Computed values

formula, space group, case, method, remark, result
2H-MoS2, P63/mmc, "F on S's site next to O on S's site, 2H polytype, at the measured lattice, charge -1, atom: F with 2 Mo at 2.14 Å and 1 O at 2.55 Å, part of the defect", HSE06 ΔSCF on r2SCAN geometries, "such values missed their lab check, which had only other elements", F 1s BE shift referenced to the fluorine-on-sulfur defect with charge -1 0.35 eV
"ZnO(10-10)-supported Mg_2 (clean surface, wurtzite phase)", -, -, r2SCAN+rVV10, "this method missed its lab check; reactions weren't searched for, so a lower one may exist", energy of the configuration with broken surface bonds relative to the lowest-energy intact one -0.23 eV
W interstitial defect in hydrogenated a-C with 36 at.% H, -, mean over cells' lowest sites, HSE06 on r2SCAN geometries, not checked against measurements; the glass is a bond-switching model; an electronic state is unsure; inside a band, E(2+/+) - E_VBM -0.82 eV
hydroxylated alpha-Al2O3 (1-102) carrying 4.1 × 10¹⁴ terminal and 4.1 × 10¹⁴ bridging OH per cm², -, "band of the antisymmetric deformation of CH3 bonded to Si (6 modes per cell) at the reacting site after the step O-H* + SiMe3(NMe2) → O-SiMe3* + HNMe2, 1.2 nm² cell", rev-vdW-DF2, not checked against measurements; the product may have lower forms, IR band intensity per simulation cell (electric field along the surface normal) 6.0 km/mol
wurtzite gallium mononitride, -, "pair made of Cd substituting for Ga and Mg substituting for Ga, net spin 2 μB at charge 0 and 1 μB at charge -1", DFT-r2SCAN, such energies were too low in their lab check, "photon energy of vertical emission on electron capture at charge 0, if radiative 1.99 eV; vertical absorption energy for exciting an electron from the defect at charge -1 to the conduction band 2.33 eV; E_opt (vertical), hole photoionization to the valence band from charge 0 0.38 eV"
HfZrO4, Pc, "N on O's site next to W on Hf's site, polar orthorhombic phase, Hf and Zr in alternate (001) planes, charge -1, spin 1, on the O site with 2 Hf and 2 Zr at a mean 2.19 Å, about C1 symmetry, nucleus: Hf with 7 O at 2.05 to 2.27 Å, 3.53 Å from the atom with the most spin", r2SCAN on HSE06 geometries, hardly checked against measurements for such a metal; the isotropic part lacks core polarization, Hf-177 isotropic HFCC 4.40 MHz; ¹⁷⁷Hf dipolar HFC A_dip (A∥ = A_iso + 2A_dip) 0.28 MHz
amorphous In-Ga oxide (In:Ga = 1:2), -, "O atom (bonded to 1 In and 2 Ga; to 2 In and 2 Ga without the defect; 2.89 Å from the defect) at an O vacancy (charge 0; the missing O was bonded to 1 In and 2 Ga; nearest metals Ga at 1.7 Å, In at 1.8 Å, Ga at 2.4 Å, Ga at 3.4 Å and Ga at 3.4 Å)", DFT-r2SCAN, such values missed their lab check; a learned potential made the glass; it may ionize in a larger cell, ¹⁷O C_Q -3.23 MHz; EFG asymmetry parameter η 0.88
bare TiN(100) surface, -, "C atom (in C3H7O; bonded to H, O and 2 C) of the adsorbed product of the step Ti(OiPr)4 → Ti(OiPr)3* + OiPr*, coverage 0.86 per nm²", r2SCAN ΔSCF on r2SCAN+rVV10 geometries, not checked against measurements; not fully relaxed in its magnetic state; the product may have lower forms; the hole is probably overscreened in this small cell, "core-level C 1s binding-energy shift (relative to C bonded to H, O and 2 C in gaseous Ti(OiPr)4, after adding the adsorbate-free surface's work function) -1.53 eV; final-state (screening) part of the C 1s shift (relative to C bonded to H, O and 2 C in gaseous Ti(OiPr)4, after adding the adsorbate-free surface's work function) -1.79 eV"